Computed values

With r²SCAN, we obtain for Au substituting for Cu in hexagonal CaCuP in P6_3/mmc (1/8 substitution) an energy of substitution of 0.0 eV.
With GGA-PBEsol, we obtain for Al4Sb3P in P-43m a mean atomic volume of 27 Å3/atom.
Calculations on trigonal Ti3Ta3Al2C4 in P3m1 with LDA yield a density of states within about 0.4 eV of the Fermi energy of 0.371 states/eV per atom.
With GGA-PBEsol, we obtain for the (0 0 1) face of rock-salt lithium chloride (12.7 Å thick) a specific surface energy of 0.2 J/m².